When the reaction Ta(N(CH3)2)2* → Ta(N(CH3)2)* + N(CH3)2* on Si-terminated TaSi2(10-12) is calculated with RPBE//rev-vdW-DF2 (remark: this method puts whole depositions too far uphill), the reaction energy (each species adsorbed separately) is -0.04 eV.
We ran RPBE//rev-vdW-DF2 on the reaction Ti(CH3CH(CH3)O)2(NH)* → Ti(CH3CH(CH3)O)2N* + H* on N/Ti-terminated TiN(100) (remark: this method puts whole depositions too far uphill) and found that its reaction energy (each species adsorbed separately) is 0.68 eV.
We ran rev-vdW-DF2 on the reaction CH2OH* → CH2* + OH* on Ru(10-15) (remark: not checked against measurements) and found that its reaction energy (each species adsorbed separately) is -1.03 eV.
We ran rev-vdW-DF2 on the reaction SiCl3OC(CH3)(CHC(CH3)(O))* → SiCl2OC(CH3)(CHC(CH3)(O))* + Cl* on Si-terminated IrSi(011) (axes b < a < c) (remark: not checked against measurements; a lower, chelated state may have been missed) and found that its reaction energy (each species adsorbed separately) is -1.28 eV.
We ran r²SCAN+rVV10//rev-vdW-DF2 on the reaction Mo((CH3)3CN)(N(CH3)2)* → Mo((CH3)3CN)* + N(CH3)2* on Mo/N-terminated β-Mo2N(001) (remark: this method puts whole depositions too far uphill; the program warned about an electronic state) and found that its reaction energy (each species adsorbed separately) is 1.24 eV.
We ran RPBE//rev-vdW-DF2 on the reaction AlH2(Cp)* → AlH2* + (Cp)* on Al-terminated Al3Ta(110) (remark: this method puts whole depositions too far uphill) and found that its reaction energy (each species adsorbed separately) is 0.62 eV.
We ran rev-vdW-DF2 on the SiH2F* → SiHF* + H* step on ruthenium/silicon-terminated CsCl-type RuSi(110) (remark: not checked against measurements) and found that its reaction energy (each species adsorbed separately) is 0.24 eV.
When the reaction Al(Me-amd)(CH3)* → Al(Me-amd)* + CH3* on Al/Co-terminated CoAl(110) (Me-amd: N,N'-dimethylacetamidinate) is calculated with optB88-vdW//rev-vdW-DF2 (remark: this method puts whole depositions too far uphill), the reaction energy (each species adsorbed separately) is -0.15 eV.